Calculated properties

the fcc Au(111) / hcp Ru(0001) junction, listed from the bottom up, matched at 13:16 surface cells, strained by up to 1.4%, each crystal's close-packed rows turned from the last one's by 14° by r²SCAN (remark: an idealized interface) -> electrons lost per unit area by the lower Au (Bader analysis, negative if gained) -1.8 e/nm², Bader charge transfer per unit area, top Ru (positive when this Ru donates electrons) 1.8 e/nm²
fcc Au(111) / bcc Mo(110) junction, listed from the bottom up, matched at 14:15 surface cells, strained by up to 1%, close-packed rows parallel by r²SCAN (remark: an idealized interface) -> electrons lost per unit area by the lower Au (Bader analysis, negative if gained) -4.0 e/nm², Bader charge transfer per unit area, top Mo (positive when this Mo donates electrons) 4.0 e/nm²